First-principles data

(100) LuCu<sub>2</sub>Si<sub>2</sub> surface [I4/mmm], 7.7-Å-thick slab by PBEsol+D3 (remark: doubtful) => density of states within about 0.2 eV of the Fermi level 0.477 states/eV per atom